{"formula": "hydroxylated α-cristobalite SiO2(101) (single silanols, 4.9 OH/nm²)", "case": "Sb atom (in C6H18ClGaSbSi2; bonded to Ga and 2 Si) of the adsorbed product of the step O-GaCl2* + Sb(SiMe3)3 → O-GaCl(Sb(SiMe3)2)* + SiMe3Cl (earlier: GaCl3 monomer binds at O-H and loses Cl as HCl), surface coverage 0.61 nm⁻²", "xc": "PBEsol ΔSCF on r2SCAN+rVV10 geometries", "remark": "its lab check passed, but had no case like this; its calibration, in a metal, may not carry over; the product may have lower forms; less sure, as electrons probably drifted into a level that the hole pulls down", "core-level Sb 3d5/2 binding energy (from the vacuum level of the adsorbate-free surface, calibrated to one measured line) [eV]": 533.44}